Calculated properties

monoclinic ordered Sr0.75Ca0.25O3 in C2, no. 5 by r2SCAN -> effective mass of electrons 1.40 m_0
monoclinic Cs2AsP2 in C2/m, no. 12 by PBEsol+D3(BJ) -> effective mass of electrons 0.49 m_0
InGaAl2P2SbAs in Cm by r2SCAN -> effective mass of electrons 0.18 m_0
orthorhombic Al2InP2Sb in Imm2, no. 44 by mTASK -> effective mass of electrons 0.23 m_0
GeBi2S4 in R-3m, sheet, 1 layer by r2SCAN -> effective mass of electrons 0.17 m_0
triclinic VNbO5 in P-1, no. 2 by PBEsol (remark: doubtful) -> effective mass of electrons 1.52 m_0
Nb3VO10 in P1 by r2SCAN (remark: doubtful) -> effective mass of electrons 2.71 m_0
tetragonal Ag2MgI4 in I-42m, no. 121 by r2SCAN -> effective mass of electrons 0.27 m_0
orthorhombic BiMgSr2P in Cmc2_1, no. 36 by rMGGAC -> effective mass of electrons 0.37 m_0
monoclinic ordered Ta0.25Nb0.75NO in C2, no. 5 by r2SCAN -> effective mass of electrons 0.41 m_0
Sr2HfZrO6 in I4/m by PBEsol -> effective mass of electrons 0.66 m_0
trigonal ordered LiBa0.5Sr0.5Bi in P-3m1, no. 164 by PBEsol -> effective mass of electrons 0.33 m_0
tetragonal CsIBrF in I4/mmm, no. 139 by r2SCAN -> effective mass of electrons 0.40 m_0
monoclinic PtSn2S5Se in Cm, no. 8 by rVV10 (remark: doubtful) -> effective mass of electrons 0.80 m_0
rhombohedral La2SeF2Cl2 in R-3m, no. 166, sheet, 1 layer by r2SCAN+rVV10 -> effective mass of electrons 0.76 m_0
Hg2Zn7CdS4Se6 in Cm by PBEsol -> effective mass of electrons 0.07 m_0